compound; case; theory; remark; average cation–H2O bond length for H2O coordinated to 1 cation on the lower-vacuum-level face [angstrom]; average Bader charge q(H2O) at sites with 1 nearest-neighbour cation on the face of lower vacuum level [e]
slab model of the orthorhombic Pbcn Hf0.5Zr0.5O2 (110) surface (free-standing, 4 cation layers); indexed on a 5.0 × 5.7 × 5.2 Å cell, Hf and Zr in alternate planes, with 3 H2O taken up on each face per 39 Å² cell; r2SCAN+rVV10; "not checked against measurements; it may have no barrier to the lower form; some molecules are loosely bound and turn easily; sensitive to the arrangement of H; only metastable"; 2.37; -0.01